Simulation summary

Task: estimate the r2SCAN+rVV10 result for the etch step ClF3(g) → ClF (near the surface, with no covalent bond to it) + 2 F (together on the site's own Si), with the surface's Si-Si (the named bond) parted (the first reaction of ClF3 near the Si-Si back bond of (*Si)3SiF) on Si(111), with one F on each top Si atom (1.15 nm² cell) (remark: this method missed its lab check on barriers; a structure isn't fully relaxed; another bond may react more easily).
Answer: activation barrier (from the adsorbed state) 0.22 eV, transition-state energy (relative to the separated reactants) -0.09 eV, reverse barrier 4.06 eV and overall barrier (largest rise from any state to a later one) 0.22 eV

Q: What does ωB97M-V//r2SCAN+rVV10 give for the reaction Mo(CO)6 → Mo(CO)5* + CO on methylated amorphous SiO2 as a model for SiOCH, with 2.8 Si–CH3 nm⁻² and 1.4 OH nm⁻² (1.45 nm² cell) (remark: r2SCAN+rVV10 missed its lab check on barriers; one patch of a glass that a learned potential made; the slab may have a lower form)?
A: The activation barrier (from the adsorbed state) is 1.26 eV and the transition-state energy (relative to the separated reactants) is 0.63 eV.